Computed values

Within DFT (PBE), Li4H3O3Cl (P21/m) is found to have a D_calc of 1.511 g/cm^3, an average nearest-neighbor distance of 1.460 Å, a unit cell dimension a of 5.409 Å, a unit-cell edge length b of 7.436 Å, a c-axis lattice parameter of 6.262 Å and a β angle of the conventional unit cell of 94.27 degrees.

Nb2O5 (Pmmn) was studied in DFT (PBE), where its theoretical largest energy gap near the Fermi level equals 2.220 eV and its theoretical energy separation between the highest filled and lowest empty states equals 2.220 eV. Experimentally, Nb2O5 (phase not stated) has a band gap of 3.4 eV (approximate).

Within DFT (PBE), the (001) surface of TiGe2O6 (C2) (17.3 Å film) is found to have an EA of 4.66 eV.

In2GaAlN4 (Pm) was studied in DFT-LDA (remark: doubtful: it includes the strain energy of another functional's geometry), where its formation energy equals -0.85 eV per atom.